Computed values

crystal, symmetry, theory, result
monoclinic Sc6ON2, #12, r2SCAN, modulus of the nitrogen nuclear quadrupole coupling e²Qq/h 0.269 MHz; highest zero-field quadrupole resonance frequency of the N nuclei 0.233 MHz
SrHfSi2O7, C2, r2SCAN, modulus of the hafnium nuclear quadrupole coupling e²Qq/h 1219 MHz; highest zero-field quadrupole resonance frequency of the Hf nuclei 257 MHz; Vzz(Si) 2.39 ×10²¹ V/m²; asymmetry parameter of the electric field gradient at Si 0.97